DFT results

Task: estimate the HSE06 on r2SCAN geometries result for an O atom (of a hydroxyl; neighbours Ga at 2.03 Å (which has 5 O), In at 2.26 Å (6 O), Zn at 2.38 Å (5 O); H at 0.968 Å; 0.97 Å from the defect) at interstitial H (charge +1; as a hydroxyl; nearest metals Ga at 2.5 Å, Zn at 2.7 Å, Zn at 2.7 Å, In at 2.8 Å and Zn at 2.8 Å) in a-InGaZnO4 (cooling rate 3 K/ps) (remark: such values missed their lab check; a learned potential made the glass).
Answer: quadrupole coupling C_Q of ¹⁷O -7.15 MHz and field-gradient asymmetry η 0.19